{"compound": "film of R-3c Ti2O3 (0001) on P-421m BaSe3 (100)", "method": "r2SCAN+rVV10", "d_min (film–substrate) [Å]": 2.31, "interfacial dipole [eV]": -0.89}
{"compound": "film of P4/mbm Ta3B2 (110) on Pnma YScO3 (100)", "method": "r2SCAN+rVV10", "d_min (film–substrate) [Å]": 2.09, "interfacial dipole [eV]": 2.08}
{"compound": "film of P63/mmc Ho (0001) on P-31m InSiTe3 (0001)", "method": "r2SCAN+rVV10", "d_min (film–substrate) [Å]": 2.87, "interfacial dipole [eV]": -1.18}
{"compound": "film of P63/mmc Cd (0001) on Fd-3m C (111)", "method": "r2SCAN+rVV10", "d_min (film–substrate) [Å]": 2.36}